Computed values

* diamond-cubic Ge (Fd-3m) with 3.12% of its atoms replaced by Ti (1.4×10²¹ cm⁻³), periodic arrangement of neutral dopant atoms, cell size and shape as in the undoped r2SCAN bulk: DFT-r2SCAN (remark: not checked against measurements) calculated strain-induced band-gap shift (dopant lattice strain only) -0.034 eV
* a single Fe adatom on Zn(0001): RPBE (remark: the same calculation in r2SCAN+rVV10 missed its lab check on metal adatoms) adsorption energy referenced to the isolated gas-phase atom (negative if bound) -1.779 eV